Calculated properties

Task: estimate the MACE-MPA-0 (machine-learned potential) result for ZrAu3 (I4/mmm, No. 139).
Answer: heat of formation -0.44 eV/atom

Q: What does SCAN+rVV10 give for NbPdPt (I4mm)?
A: The heat of formation is -0.71 eV/atom.

Q: What does PBEsol give for KRb3Sr4BiAs3 (I4mm)?
A: The heat of formation is -0.74 eV/atom.

Task: estimate the r2SCAN+D3(BJ) result for GaSbO4 (P2/c, No. 13) (remark: doubtful: it includes the strain energy of another functional's geometry).
Answer: heat of formation -1.83 eV/atom

Task: estimate the OFR2 result for ZnNi2In (P63/mmc).
Answer: heat of formation -0.18 eV/atom

Task: estimate the PBEsol result for MnP-type NiSi.
Answer: heat of formation -0.59 eV/atom
Experiment gives NiSi (Pnma) a formation enthalpy of -21.41 kcal/mol (298 K).

Task: estimate the r²SCAN result for MgCdSe2 (Pmn21).
Answer: heat of formation -1.03 eV/atom

Task: estimate the GAM result for Sc3AgGa2 (P4/mmm, No. 123).
Answer: heat of formation -0.45 eV/atom

Q: What does WC give for TiIrP (F-43m, No. 216)?
A: The heat of formation is -0.95 eV/atom.

Q: What does r2SCAN+rVV10 give for Mo6Sn2O (P-3m1, No. 164) (remark: doubtful: it includes the strain energy of another functional's geometry)?
A: The heat of formation is -0.05 eV/atom.

Task: estimate the LDA result for GaAl4N2P3 (I-4m2, No. 119).
Answer: heat of formation -0.76 eV/atom

Task: estimate the r²SCAN result for SrCu4As2 (R-3m).
Answer: heat of formation -0.41 eV/atom

Q: What does HSE06 give for Na2HgF5 (P4/mmm)?
A: The heat of formation is -1.69 eV/atom.

Task: estimate the PET-OMat-S (machine-learned potential) result for MoRu2Co (P4/mmm, No. 123).
Answer: heat of formation 0.01 eV/atom

Task: estimate the RPA@r2SCAN result for InBPAs (P3m1, No. 156).
Answer: heat of formation 0.05 eV/atom

Q: What does r²SCAN give for CuAlSe2 (P42/m, No. 84)?
A: The heat of formation is -0.63 eV/atom.

Task: estimate the MACE-MPA-0 (machine-learned potential) result for TiTaZn2 (P4/mmm, No. 123).
Answer: heat of formation -0.09 eV/atom

Q: What does optB88-vdW give for Heusler LiIrGa2 (remark: doubtful: it includes the strain energy of another functional's geometry)?
A: The heat of formation is -0.43 eV/atom.

Q: What does optB88-vdW give for SrSb2O4 (C2/m, No. 12) (remark: doubtful: it includes the strain energy of another functional's geometry)?
A: The heat of formation is -2.11 eV/atom.

Task: estimate the PBEsol result for Ca3S2Se (P-3m1, No. 164).
Answer: heat of formation -2.15 eV/atom

Task: estimate the optB88-vdW result for ZrCuAg2 (I-4m2, No. 119) (remark: doubtful: it includes the strain energy of another functional's geometry).
Answer: heat of formation -0.03 eV/atom

Q: What does PBEsol give for In2Al2N3Sb (Pmm2, No. 25)?
A: The heat of formation is -0.36 eV/atom.

Task: estimate the LDA result for half-Heusler TaRhSn.
Answer: heat of formation -0.48 eV/atom

Q: What does PBEsol give for Sn2MnO4 (P42/mbc, No. 135) (remark: not the ground state)?
A: The heat of formation is -1.52 eV/atom.